At the MACE-MPA-0 (machine-learned potential) level, CsCl-type MnHg (under biaxial strain of -3% in the (111) plane) shows a strain energy of 17.50 meV atom⁻¹ and a mean in-plane stress (negative in compression) of -5.231 GPa.

According to MACE-MPA-0+D3(BJ) (machine-learned potential), O9 Pb3 Ti2 Zr1 [Pm, #6] (-1.5% uniaxial deformation along [010]) has a strain energy of 1.201 meV atom⁻¹ and a uniaxial stress (+ tensile, − compressive) of -1.807 GPa.

At the MACE-MPA-0 (machine-learned potential) level, Pb2 Se4 Si1 [P2₁/c, #14] (+3% uniaxial deformation along [001]) shows a strain energy of 1.288 meV atom⁻¹ and a uniaxial stress (+ tensile, − compressive) of 0.440 GPa.

At the PET-OMat-S (machine-learned potential) level, zinc-blende GaP [F-43m, #216] (+2% [110] uniaxial strain, lateral dimensions fixed) shows a strain energy of 3.663 meV atom⁻¹ and a uniaxial stress (+ tensile, − compressive) of 2.786 GPa.